{"compound": "TiBaAs₂O₈", "space_group": "P-3", "system": "+4.5% biaxial strain in (0001), no Poisson relaxation", "method": "ωB97X", "computed direct gap Eg,dir [eV]": 9.552}